Simulation summary

Ir6CaGe3Si in P-6m2 was studied in DFT-r2SCAN, where its calculated E_gap equals 0.0 eV. Within DFT-HSE06, SnAs2O4 in P2_1/c is found to have a calculated E_gap of 3.5 eV.